hexagonal tungsten carbide, Pb_W center, sublattice concentration 1/18 | MS-PBEl (remark: doubtful: it includes the strain energy of another functional's geometry) | substitution energy E_sub 7.83 eV
tetragonal InRu4Sc5 in P4/mmm, no. 123 | HSE | calculated energy band gap 0.00 eV
tetragonal GeSiO4 in P-421m, no. 113, (0 0 1) face, 11.2 Å thick film | HSE06@PBE | EA 4.81 eV
monoclinic VSc2C2 in C2/c, no. 15, (0 1 0) face, 19.3 Å thick film | AM05 | near-Fermi-level density of states (DOS, window half-width ≈ 0.2 eV) 0.675 states/eV per atom
monoclinic Ga6Zr9HfO2 in C2/m, no. 12, intermediate pair configuration | r²SCAN | minimum distance between the two hafnium atoms 4.716 Å
tetragonal GaAlFe2La4C2 in I4/mmm, no. 139 | LDA+SOC (remark: doubtful: it includes the strain energy of another functional's geometry) | ΔE_mix vs. P4/mmm La2FeGaC and P4/mmm La2FeAlC 1.428 meV/atom
orthorhombic CuTaGe in Pnma, no. 62, (0 0 1) face, 3.7 Å thick film | HSE | work function Φ 4.10 eV
orthorhombic Zn2BeSSe2 in Imm2, no. 44, (1 0 0) face, 3.8 Å thick film | sX-LDA | EA 3.04 eV
orthorhombic dicalcium plumbide in Pnma, no. 62, (1 0 0) face, 18.4 Å thick film | HSEsol (remark: doubtful: it includes the strain energy of another functional's geometry) | surface energy per unit area 0.66 J m⁻²
monoclinic TiZnSiO5 in Cc, no. 9, Al_Zn center, sublattice concentration 1/4 | DD-r²SCANH | calculated highest occupied to lowest unoccupied eigenvalue gap 3.224 eV | total spin moment ms of the cell 1 μ_B | maximum local spin moment 0.751 μ_B
rhombohedral Pt2CoRh in R-3m, no. 166, (11-20) face, 4.0 Å thick film | GGA-PBEsol | surface energy per unit area 2.51 J m⁻²
monoclinic Zr3Sr2O8 in C2/m, no. 12, Sc_Zr center (site 2 of 2), sublattice concentration 1/6 | r²SCAN | total spin moment ms of the cell 1 μ_B | maximum local spin moment 0.180 μ_B